DFT results

## (10-110) CN4Ti5 surface [R-3m, no. 166]
RPBE results
RPBE molecular adsorption energy of NH3: -0.35 eV

## (100) Al3As3Be2Te2 surface [Imm2, no. 44]
RPBE results
RPBE molecular adsorption energy of NH3: -1.15 eV

## Y2Mg2Si2Te [R-3m], (01-15) surface
RPBE results
RPBE molecular adsorption energy of NH3: -0.80 eV